DFT results

formula; space group; system; functional; remark; result; experiment
In2Ga5As2Sb5; Cm, No. 8; (100) biaxial strain, ε = -1%; DFT-PBEsol; -; "strain energy 1.963 meV/atom; mean in-plane normal stress in the tension-positive convention -1.054 GPa"; -
ordered Ba0.5Sr0.5ZrO3; Amm2, No. 38; (001) biaxial strain, ε = -1.5%; DFT (LDA); -; "maximum first-shell Zr–neighbour separation r_max 2.100 Å; strain component in the direction normal to (001) 1.251 %"; -
CuAlO2; I-42d, No. 122; -; DFT-PBEsol; -; "length of lattice vector a 4.514 Å; lattice parameter c 8.524 Å; density 4.686 g/cm3; mean NN distance 1.853 Å; min. O–1NN distance 1.774 Å; maximum first-shell O–neighbour separation r_max 1.774 Å"; CuAlO2 (delafossite, R-3m): density = 5.06 g/cm³
ordered Ge0.75Si0.25; P-6m2, No. 187; +1% uniaxial strain parallel to [0001]; GW (G₀W₀@PBE); doubtful: the step to a band edge, which was taken from another method's bands, may not hold here; calculated lowest direct band-gap energy E_dir 0.910 eV; -
NiCuAl4; P4/mmm; -; DFT-PBE; -; DOS near EF (about ±0.2 eV) 0.366 states/eV per atom; -
GaBAsSb; P3m1, No. 156; -; DFT-PBEsol; -; "DOS near EF (about ±0.2 eV) 0.397 states/eV per atom; average Fermi velocity 8.454 10⁵ m/s; elastic constant C11 121.8 GPa; elastic constant C12 57.43 GPa; elastic constant C13 35.86 GPa; elastic constant C33 102.9 GPa"; -
RuIrNiSi6; I4mm; -; TPSS; -; DOS near EF (about ±0.2 eV) 0.410 states/eV per atom; -
ordered Cd0.5Hg0.5S; P-4m2, No. 115; -2% uniaxial strain parallel to [110]; MACE-MPA-0 (machine-learned potential); -; frequency of the lowest Γ-point optical mode (negative values denote imaginary frequencies) 32.43 cm^-1; -